Simulation summary

LDA gives LaSc2H3At6 in Cm, No. 8 a mean atomic volume of 26.2 Å3/atom.